Simulation summary

DFT-PBE predicts that LaSiGeTaO8(100) in I-4m2, No. 119 (10.4 Å thick film) has a calculated band gap of 2.6 eV. DFT (r2SCAN) predicts that a neutral O vacancy (site 4 of 5) in a sheet of Nb2O5 (28-atom cell, O-rich) has a formation energy of 5.2 eV. HSE06@PBE predicts that a nanosheet of monoclinic InSe in C2/m, No. 12 (3-layer-thick film) has an ionization potential of 5.8 eV. DFT-PBE gives a (010)-oriented surface of indium scandium aluminum nitride In2ScAlN4 in Cm, No. 8 (5.2 Å thick film) an electron affinity of 3.9 eV. DFT (LDA) gives the rubidium tin iodide Rb2SnI6 in Fm-3m, No. 225 a highest zone-centre vibration of the computed cell of 173.9 cm⁻¹. PBE0@PBE predicts that a nanosheet of Sn2NBr in Pmn2_1, No. 31 (1L) has a calculated smallest direct gap of 1.642 eV. DFT-PBE gives RbLuOS(11-20) in R3m, No. 160 (5.5 Å thick film) a mean distance to the nearest neighbour of 2.433 Å, a distance between the film's outermost nuclei of 5.948 Å and a shortest distance between two atoms of 2.102 Å. DFT-PBEsol gives the iridium cobalt nickel silicide IrCoNiSi6 in I4mm, No. 107 a formation energy of -0.5 eV per atom.